## Sn4SSe7 in Cm, two-dimensional crystal, 1-layer-thick film
r2SCAN-L results
remark: doubtful
electron affinity: 5.07 eV

## InSnBr3 in R-3, (11-20) surface, 7.8 Å film
HLE17 results
electron affinity: 4.21 eV

## NiCsI3 in P63/mmc, (10-10) slab, 6.8 Å slab
HSEsol results
remark: not the ground state
electron affinity: 3.10 eV

## HgK2Te2 in C2/m, (010) slab, 10.6 Å slab
r2SCAN meta-GGA results
electron affinity: 2.75 eV

## PtSnO4 in Cmmm, (100) slab, 6.5 Å slab
HSE06 hybrid DFT results
electron affinity: 5.91 eV

## CdSiP2 in I-42d, (110) surface, 10.0 Å film
r2SCAN meta-GGA results
electron affinity: 4.39 eV

## In2Cs2As2S, (110)-cut slab, with a thickness of about 12 Å, orientation given in the ordered crystal's own axes
HSE12 results
electron affinity: 1.94 eV

## AlInTe3 in P21/c, (100) slab, 12.4 Å slab
r2SCAN+D4 results
electron affinity: 4.44 eV